Computed values

LC-ωPBE-D3(BJ)/SMD//B3LYP-D4 predicts that NH₃-promoted aqueous Ge-Ge hydrolysis in germanium modeled as the GeH(OH)₂-GeH₃ cluster (3 further explicit waters, etchant at 1 mol/L, associative path) (remark: this method missed its lab check) has a Gibbs energy of the reactant complex relative to the separated reactants (25 °C) of 20.7 kJ/mol, a Gibbs energy of the first intermediate relative to the separated reactants (adduct, 25 °C) of 56.1 kJ/mol, a Gibbs energy of the second transition state relative to the separated reactants (Ge-Ge breaks, 25 °C) of 114.1 kJ/mol, a Gibbs energy of the second intermediate relative to the separated reactants (with the bond broken and a new group on the center, 25 °C) of 104.4 kJ/mol, a Gibbs energy of the third transition state relative to the separated reactants (H transfer, 25 °C) of 113.1 kJ/mol and a Gibbs energy of the product complex relative to the separated reactants (25 °C) of 11.7 kJ/mol.
DD-PBE0 on HSE06 geometries predicts that the selenium–gold complex (Se_{Si}–Au_{Si}) in diamond cubic silicon in Fd3̄m (charge +2, spin 1/2, about Cs symmetry, nucleus: Se with 3 Si at 2.43 Å and 1 Au at 2.71 Å, part of the defect, 4.18 Å from the atom with the most spin) (remark: the isotropic part lacks core polarization) has an isotropic ⁷⁷Se hyperfine coupling a of -11.8 MHz and an axial ⁷⁷Se hyperfine coupling b (A∥ = a + 2b) of 3.18 MHz.
r2SCAN with semicore states gives an O atom (bonded to 3 Ga at 1.87 to 1.99 Å) in a-InGaZnO (In:Ga:Zn = 1:4:1) (defect-free, quenched sample 4) (remark: such values missed their lab check; a learned potential made the glass) a quadrupole coupling C_Q of ¹⁷O of 4.73 MHz.
r2SCAN ΔSCF on r2SCAN+rVV10 geometries gives a Xe atom (bonded to 2 F) of intact adsorbed XeF2 on F-terminated m-HfO₂(1̄11) (18.3 F nm⁻²) (coverage 0.76 per nm²) (remark: not checked against measurements; the surface is metastable, as it has a lower form; a bond of the surface opens; less sure, as electrons probably drifted into a level that the hole pulls down) a core-level Xe 3d5/2 binding-energy shift (relative to Xe bonded to 2 F in gaseous XeF2) of 0.11 eV and a final-state (screening) part of the Xe 3d5/2 shift (relative to Xe bonded to 2 F in gaseous XeF2) of -1.55 eV.
rev-vdW-DF2 predicts that the band of the rock of CH3 bonded to Si (mixed with the antisymmetric Si-C stretch of CH3 bonded to Si; the 2nd highest in wavenumber of 3 such; 2 modes per cell) at the reacting site before the step O-SiMe3* + AlMe3 → O-AlMe2* + SiMe4 (earlier: SiMe3(NMe2) binds at O-H and loses NMe2 as HNMe2) on low-cristobalite SiO₂(101) (single-silanol coverage: 4.9 nm⁻²) (1.6 nm² cell) (remark: not checked against measurements) has an infrared intensity (per cell, field normal to the surface) of 0.3 km/mol.
DD-PBE0 on HSE06 geometries gives substitutional ruthenium on the zirconium site in baddeleyite (zirconium dioxide) (charge +1, spin 3/2, about C1 symmetry, nucleus: Ru with 6 O at 1.87 to 2.06 Å, part of the defect and with the most spin) (remark: not checked against measurements) a quadrupole coupling eQVzz/h of ¹⁰¹Ru of 58.2 MHz.
r2SCAN+rVV10 predicts that the reaction Si-CH3 + HBr → Si-Br + CH4 of one molecule with one Si-CH3 bond in organosilicate glass (SiCOH) in porous form (methyl:Si = 2:3, cell formula Si₂₇C₁₈O₄₅H₅₄) (at one 1.84 Å bond picked for a low transition state, with the attacked Si bonded to 3 O and 1 C, and the leaving C to 3 H and 1 Si at angles of 111°, 111° and 111° to the bond, with the molecule beside it, before it reacts) (remark: the glass is a bond-switching model) has a distance from the attacked Si to the leaving C of 1.84 Å, a distance from the attacked Si to the molecule's Br of 4.13 Å, a distance from the molecule's Br to the transferred H of 1.44 Å and a distance from the leaving C to the transferred H of 3.92 Å.
transition-state theory on rev-vdW-DF2//r2SCAN+rVV10 predicts that the reaction SiCl2* → SiCl* + Cl* (decomposition of an adsorbed fragment; the group's Cl moves to a surface Ge atom that is two bonds from its site) bridging the two atoms of one dimer (Ge and Ge) on otherwise uncovered germanium (001) surface with 2×1 periodicity (2.56 nm² cell) (remark: r2SCAN+rVV10 missed its lab check on barriers) has a log10 of the rate constant of crossing the barrier in s⁻¹ (300 °C) of 6.8, a log10 of the rate constant of crossing the barrier in s⁻¹ (400 °C) of 7.7 and a log10 of the rate constant of crossing the barrier in s⁻¹ (500 °C) of 8.3.
DFT-r2SCAN gives an O vacancy with added F near the interface of SiO₂ on the polar faces of 4H-SiC (2.6 Å into the amorphous SiO2 from interface 1, the Si face, (0001), of 4H-SiC against SiO2) (remark: one site in one model; the passivant doesn't stay bonded at the defect; a nearby site is lower; a lower state of another sort isn't counted; not checked against measurements) a binding energy (positive if bound) relative to a free F atom (charge 0 before and after) of 5.18 eV and a binding energy (positive if bound) relative to a free F atom (Fermi level at mid-gap of 4H-SiC) of 5.18 eV.
DFT-HSE06 predicts that substitutional silver on the zinc site in ordered Mg₀.₅Zn₀.₅O in Pmc2₁ (an ordered alloy) has an emission width at 300 K (electron capture at charge 0) of 0.63 eV.
RPBE on rescaled rev-vdW-DF2 geometries predicts that subsurface interstitial N under the Ru(10-11) surface (the most weakly bound atom of an adsorbed layer of 4.5 N atoms/nm² (3 per cell), with the others left on the surface, most stable site up to 2.15 Å deep) (remark: the same calculation in rev-vdW-DF2 missed its lab check on pure metals) has an energy relative to N on the surface of 1.85 eV.
r2SCAN+rVV10 predicts that an N atom (bonded to 2 C and Ti, and to Mo of the surface; one of 2 alike) of intact adsorbed Ti(NMe2)4 on Mo(110), with half a layer of O in threefold hollows (2×1) (coverage 0.89 per nm²) (remark: at best metastable, as a reacted form is lower) has a bond length N-C of 1.47 Å, a bond length N-Ti of 2.25 Å, a bond length N-Mo (to the surface) of 2.35 Å and a height above the adsorbate-free surface's top heavy atom of 1.3 Å.